Simulation summary

At the ωB97X-D3(BJ) level, gaseous NbO(OH)(OiPr)2⁺ (doublet, cation of: hydroxodiisopropoxooxoniobium) shows a charge on the Nb atom from Hirshfeld population analysis (HPA) of 1.04 e, a Hirshfeld partial charge on the terminal oxygen bound to the central niobium of -0.37 e, a net Hirshfeld charge of the hydroxide ligand of -0.12 e, a least positive Hirshfeld charge on one isopropoxo ligand of 0.00 e, a most positive Hirshfeld charge on one isopropoxo ligand of 0.45 e and an integrated spin density on the Nb atom (Hirshfeld partitioning) of 0.00.